With HSE, we obtain for Tc on Ga's site in wurtzite GaN (P63mc) (charge +1, spin 1/2, about Cs symmetry, nucleus: Ga with 4 N at 1.92 to 2.01 Å, 3.12 Å from the atom with the most spin) a C_Q(⁶⁹Ga) of 23.0 MHz, an electric field gradient asymmetry parameter of 0.29, an atomic spin population (Voronoi partitioning) of 0.012 electrons, a s-projected spin magnetization within the atom's PAW sphere of 0.004 electrons, a p contribution to the site's PAW-sphere spin magnetisation of 0.009 electrons and an atomic d spin population ρ_d (PAW sphere) of 0.002 electrons.
Calculations on Cl substituting for O complexed with Be substituting for Ga in β-gallium oxide (C2/m, No. 12) (charge +1, spin 1/2, on the Ga site with 4 O at a mean 1.84 Å and the O site with 3 Ga at a mean 1.91 Å, about C1 symmetry, nucleus: Ga with 6 O at 1.91 to 2.10 Å, 2.1 Å from the atom with the most spin) with r²SCAN on HSE06 geometries (remark: the sign means little, as η is near 1) yield a C_Q(⁶⁹Ga) of 12.4 MHz.